DFT results

MnFe5Ga4 [P4/mmm], +2.25% shear strain between [100] and [001] by PBEsol -> near-Fermi-level density of states (DOS, window half-width ≈ 0.2 eV) 1.161 states/eV per atom, spin polarization P close to the Fermi level -21.39 %, largest single-site spin moment (m_max) 2.000 Bohr magnetons, E_strain 2.587 meV per atom, tangential stress 3.166 GPa
hexagonal ordered ZrTe0.5Se0.5 [P-6m2] by MS2 -> near-Fermi-level density of states (DOS, window half-width ≈ 0.2 eV) 0.363 states/eV per atom, mean Fermi speed 3.488 10⁵ m/s
tetragonal Fe1 Ge3 Ir4 Sr2 [P-4m2] by v2-sregTM -> near-Fermi-level density of states (DOS, window half-width ≈ 0.2 eV) 0.558 states/eV per atom, spin polarization P close to the Fermi level -33.37 %, largest single-site spin moment (m_max) 2.940 Bohr magnetons
tetragonal Os1 Pd4 Sc5 [P4/mmm] by r²SCAN+rVV10 -> near-Fermi-level density of states (DOS, window half-width ≈ 0.2 eV) 0.479 states/eV per atom
hexagonal Al1 B2 [P6/mmm] by v2-sregTM -> near-Fermi-level density of states (DOS, window half-width ≈ 0.2 eV) 0.123 states/eV per atom
hexagonal Cu1 Si1 Ta1 [P63/mmc] by HSE12s -> near-Fermi-level density of states (DOS, window half-width ≈ 0.2 eV) 0.224 states/eV per atom, VRH shear modulus G 103.3 GPa, E_VRH 264.7 GPa, elastic modulus C11 344.5 GPa, elastic modulus C12 148.6 GPa, elastic modulus C13 148.8 GPa
tetragonal La1 O1 Sn1 [P4/nmm] by PBEsol -> near-Fermi-level density of states (DOS, window half-width ≈ 0.2 eV) 0.234 states/eV per atom
orthorhombic ordered Hf0.5Ti1.5MoGe2 [Amm2], lattice fixed to that of HfZr3Mo2Ge4 by r2SCAN -> near-Fermi-level density of states (DOS, window half-width ≈ 0.2 eV) 0.417 states/eV per atom
orthorhombic Co6 Ni1 Pd1 [Pmm2] by LDA -> near-Fermi-level density of states (DOS, window half-width ≈ 0.2 eV) 1.024 states/eV per atom, spin polarization P close to the Fermi level -68.63 %, largest single-site spin moment (m_max) 1.655 Bohr magnetons
tetragonal Ga2 Ir1 Ti5 [I4/mmm] by r2SCAN -> near-Fermi-level density of states (DOS, window half-width ≈ 0.2 eV) 0.622 states/eV per atom, VRH shear modulus G 69.39 GPa, E_VRH 180.5 GPa, elastic modulus C11 254.0 GPa, elastic modulus C12 97.96 GPa, elastic modulus C13 118.2 GPa
Cu2ZnSi2 [C2/m] by r²SCAN+D4 -> near-Fermi-level density of states (DOS, window half-width ≈ 0.2 eV) 0.281 states/eV per atom
monoclinic Mn2 S6 Ti1 [C2/m] by LDA -> near-Fermi-level density of states (DOS, window half-width ≈ 0.2 eV) 0.382 states/eV per atom, spin polarization P close to the Fermi level -23.73 %, largest single-site spin moment (m_max) 2.637 Bohr magnetons
monoclinic Re1 V1 [P21/m] by LDA -> near-Fermi-level density of states (DOS, window half-width ≈ 0.2 eV) 0.610 states/eV per atom, mean Fermi speed 5.246 10⁵ m/s
cubic K1 O3 Ru1 [Pm-3m] by r2SCAN -> near-Fermi-level density of states (DOS, window half-width ≈ 0.2 eV) 0.735 states/eV per atom, VRH shear modulus G 107.8 GPa, E_VRH 272.6 GPa, elastic modulus C11 343.6 GPa, elastic modulus C12 117.5 GPa, elastic modulus C44 104.5 GPa
orthorhombic Ba2 Ga1 Zn1 [Imm2] by LDA (remark: doubtful) -> near-Fermi-level density of states (DOS, window half-width ≈ 0.2 eV) 0.655 states/eV per atom
orthorhombic Cu2 La1 Si1 [Cmcm] by vdW-DF3-opt2 -> near-Fermi-level density of states (DOS, window half-width ≈ 0.2 eV) 0.547 states/eV per atom
tetragonal ordered MnIn0.5Ga0.5 [P4/mmm] by r2SCAN -> near-Fermi-level density of states (DOS, window half-width ≈ 0.2 eV) 0.586 states/eV per atom, mean Fermi speed 4.837 10⁵ m/s, spin polarization P close to the Fermi level -42.64 %, largest single-site spin moment (m_max) 3.569 Bohr magnetons
rutile VO2 [P42/mnm], shear strain of +3% between the [001] and [100] directions by r²SCAN+D3(BJ) -> near-Fermi-level density of states (DOS, window half-width ≈ 0.2 eV) 0.453 states/eV per atom, spin polarization P close to the Fermi level 100 %, largest single-site spin moment (m_max) 0.950 Bohr magnetons, E_strain 3.648 meV per atom, tangential stress 4.004 GPa
face-centered cubic Ru, under biaxial strain of -0.5% in the (111) plane by LDA -> near-Fermi-level density of states (DOS, window half-width ≈ 0.2 eV) 1.014 states/eV per atom, mean Fermi speed 7.164 10⁵ m/s, E_strain 1.736 meV per atom, mean in-plane stress (negative in compression) -4.035 GPa
MgTiPt4Ga2 [Amm2] by optPBE-vdW -> near-Fermi-level density of states (DOS, window half-width ≈ 0.2 eV) 0.476 states/eV per atom
hexagonal C2 In1 Mg1 Sc4 [P-6m2] by PBEsol -> near-Fermi-level density of states (DOS, window half-width ≈ 0.2 eV) 0.734 states/eV per atom
orthorhombic Sc4 Se3 Si1 [Cmmm] by optB88-vdW -> near-Fermi-level density of states (DOS, window half-width ≈ 0.2 eV) 0.467 states/eV per atom
trigonal S3 Se2 Te1 Zr3 [P3m1], (0001) in-plane biaxial strain of +1.6%, no out-of-plane cell relaxation by r²SCAN+D3(BJ) -> near-Fermi-level density of states (DOS, window half-width ≈ 0.2 eV) 0.201 states/eV per atom, E_strain 4.804 meV per atom, mean in-plane stress (negative in compression) 2.068 GPa
trigonal Re7 V2 [P-3m1] by HSE06 -> near-Fermi-level density of states (DOS, window half-width ≈ 0.2 eV) 0.560 states/eV per atom
tetragonal Au1 In1 Pd2 [P4/mmm] by r²SCAN+rVV10 -> near-Fermi-level density of states (DOS, window half-width ≈ 0.2 eV) 0.173 states/eV per atom, mean Fermi speed 6.468 10⁵ m/s
tetragonal Co2 Ge2 Np1 [I4/mmm] by PBEsol (remark: doubtful) -> near-Fermi-level density of states (DOS, window half-width ≈ 0.2 eV) 1.912 states/eV per atom, largest single-site spin moment (m_max) 3.381 Bohr magnetons
tetragonal F5 In2 Pd1 [P4/mmm] by LDA -> near-Fermi-level density of states (DOS, window half-width ≈ 0.2 eV) 0.067 states/eV per atom
orthorhombic Co2 Ga1 Mg2 [Immm], lattice fixed to that of Mg2Pd2Ga by r2SCAN -> near-Fermi-level density of states (DOS, window half-width ≈ 0.2 eV) 0.676 states/eV per atom, spin polarization P close to the Fermi level -40.28 %, largest single-site spin moment (m_max) 1.643 Bohr magnetons
cubic Fe1 Si1 [Pm-3m], under biaxial strain of +0.5% in the (111) plane by HSE06 (remark: doubtful: the k-mesh, or the interpolation on it, may be too coarse) -> near-Fermi-level density of states (DOS, window half-width ≈ 0.2 eV) 0.047 states/eV per atom
monoclinic O6 Os1 Sr2 Zn1 [C2/m] by SOGGA -> near-Fermi-level density of states (DOS, window half-width ≈ 0.2 eV) 0.409 states/eV per atom, spin polarization P close to the Fermi level 91.54 %, largest single-site spin moment (m_max) 1.279 Bohr magnetons
tetragonal Cr1 Pd6 Y1 [P4/mmm] by LDA (remark: not the ground state) -> near-Fermi-level density of states (DOS, window half-width ≈ 0.2 eV) 1.021 states/eV per atom, spin polarization P close to the Fermi level 47.82 %, VRH shear modulus G 68.72 GPa, E_VRH 183.0 GPa, elastic modulus C11 233.8 GPa, elastic modulus C12 157.3 GPa
La3Pd2Ge4 [C2/m], -0.5% uniaxial strain along [010] by r2SCAN -> near-Fermi-level density of states (DOS, window half-width ≈ 0.2 eV) 0.503 states/eV per atom, E_strain 0.090 meV per atom, stress along the uniaxial loading direction (positive for tension) -0.385 GPa